formula; functional; remark; Ec − EF at the interface [eV]; EF − Ev at the interface [eV]
hexagonal Ho(10-11)/hexagonal Si3N4(10-10) stack; r2SCAN+rVV10 with HSE06 band edges; "this method failed a lab check: a barrier's change between two metals on one substrate; 4f levels left out"; 3.12; 2.67